Calculated properties

Compound, Symmetry, System, Theory, Remark, net spin magnetization integrated over the cell [Bohr magnetons], Maximum atom-resolved spin moment [Bohr magnetons]
MgMn4O8, C2, "N substituting for O (site 4 of 4), 1 in 16", HLE17, doubtful, 1.004, 3.787
AsS₂, P2₁, "Ru(S) center (site 8 of 8), sublattice concentration 1/16", r2SCAN meta-GGA, "doubtful: the moment doesn't fit the electron count, so bands are partly filled on this k-mesh", 1.899, 0.827
MgP₂H₁₀O₁₀, P-1, "Ge(P) center, sublattice concentration 1/4", mBEEF, -, 1, 0.110
K2InBiCl6, R3, "Ba substituting for K (site 2 of 2), 1 in 8", r2SCAN+D3(BJ), -, 1, 0.429
Ga4Se3S, Pmn21, "neutral Ga vacancy (site 4 of 4), 32-atom cell", DFT-LDA, doubtful, 0.000, 0.000
BaH₂TeO₂F₄, Pmn2₁, "Al(Te) center, sublattice concentration 1/4", r2SCAN+D3(BJ), -, 1, 0.176
Na₂TlSbI₆, R3, "v(I)× center (site 2 of 2), 30 atoms per supercell", GGA-PBEsol, -, 1, 0.439
Rb₂ThPbS₄ (rubidium thorium lead sulfide), P2/m, "Br(S) center (next to 1 Pb, 3 Rb and 2 Th), 6.25% Br doping", MS1, -, 0.998, 0.143
MgTiF₆ (magnesium titanium fluoride), R-3, "Ga(Ti) center, sublattice concentration 1/4", optPBE-vdW, -, 1, 0.125
Cu₂ZnSnS₄ (copper zinc tin sulfide), I-42m, "vanadium substitutional on Cu, sublattice concentration 1/8", r2SCAN+D3(BJ)-ATM, "doubtful: the moment doesn't fit the electron count, so bands are partly filled on this k-mesh", 3.333, 2.343
NiF4, P-1, "Cl substituting for F (3-fold site), 1 in 28", r2SCAN+rVV10, -, 14, 1.750
Cs₂AgAs (cesium silver arsenide), Cmcm, "v(Ag)× center, 32 atoms per supercell", r2SCAN meta-GGA, -, 1, 0.223
Mn₂InTaO₆ (manganese indium tantalum oxide), R3, "N(O) center (site 1 of 2), sublattice concentration 1/24", GGA-PBEsol, -, 1, 4.089
MgZrF6, Fm-3m, "Nb substituting for Zr, 1 in 4", GGA-PBEsol, -, 1, 0.583
monoclinic LaTaO₄, P2₁/c, "Sr(La) center, sublattice concentration 1/4", r2SCAN meta-GGA, -, 1, 0.497
InN, F-43m, "Ni substituting for In, 1 in 16", PBEsol+U, -, 2.927, 1.819